First-principles data

| Formula | Space group | Case | Method | Remark | Surface energy [J/m2] |
|---|---|---|---|---|---|
| Ba2V2O5 | P4/mmm | (111) surface | r2SCAN meta-GGA | - | 0.76 |
| V2C | Pbcn | (121) surface | DFT-LDA | - | 3.48 |
| HfMoSi | Pnma | (101) facet | r2SCAN meta-GGA | - | 2.51 |
| Sm4Mg3Al | R-3m | (0001) facet | r2SCAN meta-GGA | - | 1.08 |
| Pd5Al2Si | Pbam | (120) surface | DFT-LDA | - | 1.84 |
| SrZr5O11 | P21/c | (100) facet | r2SCAN meta-GGA | - | 1.06 |
| Y2AgCd | P4/mmm | (001) facet | r2SCAN meta-GGA | - | 1.23 |
| ScPtSi2 | Pnma | (013) surface | r2SCAN meta-GGA | - | 1.57 |
| Sr2CeO4 | Pbam | (101) facet | r2SCAN meta-GGA | - | 0.94 |
| MgNi2 | Fd-3m | (211) facet | r2SCAN+rVV10 | - | 2.09 |
| Nb2Fe3Al | P63/mmc | (11-21) facet | r2SCAN meta-GGA | - | 2.59 |
| BaNi2(AsO4)2 | R-3 | (0001) surface | r2SCAN+U | - | 0.60 |
| RhBe16Sn15As32 | P2 | (100) facet | r2SCAN meta-GGA | may be polar | 0.99 |
| TlSb15Br48 | Cm | (31-1) surface | r2SCAN+rVV10 | - | 0.16 |
| Mg2Ni3P | R-3m | (0001) facet, no spin | r2SCAN meta-GGA | - | 1.42 |
| Hf2ZrN | Cmmm | (021) facet | r2SCAN meta-GGA | - | 2.19 |
| Ti2NiAl3 | P63/mmc | (20-21) facet | r2SCAN meta-GGA | - | 1.84 |
| Al3AsTe3 | Cm | (001) surface | r2SCAN+rVV10 | may be polar | 0.57 |
| Hf5C4O | C2/m | (001) facet | r2SCAN meta-GGA | - | 1.95 |
| Ca2Ni9Ga | Cmmm | (132) facet | r2SCAN meta-GGA | - | 1.72 |
| Sc2PdAl | Fm-3m | (110) facet | r2SCAN meta-GGA | - | 1.25 |
| GaB15As8P8 | C2 | (10-1) facet | r2SCAN meta-GGA | - | 1.85 |
| K3In2Te4 | Pnnm | (010) facet | r2SCAN meta-GGA | - | 0.20 |
| ZrFeSb | F-43m | (111) facet | r2SCAN meta-GGA | - | 1.47 |